rev-vdW-DF2 run on bare (111)-oriented gold surface, ordered monolayer of the phosphonic acid C12H24F3O3P (R-PO(OH)2 → RPO3H* + ½ H2, R = 12,12,12-trifluorododecyl), 4.58 molecules/nm², 1 per cell (remark: this kind of calculation missed its lab check; such tilts were far too large; without the herringbone reconstruction) finished: θ_tilt of the chains (vs surface normal) = 37 °
rev-vdW-DF2 run on bare (111)-oriented iridium surface, ordered monolayer of the phosphonic acid C11H25O3P (R-PO(OH)2 → RPO3H* + ½ H2, R = undecyl), 3.93 molecules/nm², 1 per cell (remark: this kind of calculation missed its lab check; such tilts were far too large) finished: θ_tilt of the chains (vs surface normal) = 47 °
rev-vdW-DF2 run on bare (111)-oriented aluminum surface, ordered monolayer of the thiol C12H26S (R-SH → RS* + ½ H2, R = dodecyl), 3.63 molecules/nm², 1 per cell (remark: this kind of calculation missed its lab check; such tilts were far too large) finished: θ_tilt of the chains (vs surface normal) = 49 °
rev-vdW-DF2 run on bare (111)-oriented nickel surface, ordered monolayer of the phosphonic acid C12H27O3P (R-PO(OH)2 → RPO3H* + ½ H2, R = dodecyl), 4.81 molecules/nm², 1 per cell (remark: this kind of calculation missed its lab check; such tilts were far too large) finished: θ_tilt of the chains (vs surface normal) = 20 °
rev-vdW-DF2 run on bare α-Al2O3(1-102), ordered monolayer of the carboxylic acid C19H38O2 (R-COOH → RCOO* + H*, R = octadecyl, H* on a surface anion), 4.11 molecules per nm², 1 per cell (remark: this kind of calculation missed its lab check; such tilts were far too large) finished: θ_tilt of the chains (vs surface normal) = 46 °